DFT results

r2SCAN meta-GGA predicts that BaCuZnGe2 in I-4m2 (remark: metallic, and in good metals electrons carry most of the heat) has a Pugh ratio (K/G) of 1.59, a P-wave velocity V_P of 4.29 km/s, a transverse elastic wave velocity v_t of 2.51 km/s, a v_m of 2.78 km/s, a T_D of 302 K and a κ_min of 0.69 W/m-K.